First-principles data

formula	space group	system	functional	remark	classical CC-diagram barrier to nonradiative electron trapping by a defect of charge +1 [eV]	vertical emission energy for radiative electron capture by the +1 state [eV]
2H-MoS2	P6_3/mmc	Ru_{i}	DD-RSH-CAM	a lower state may be missing; a charge may not be stable; this method missed its lab check on levels	0.80	0.67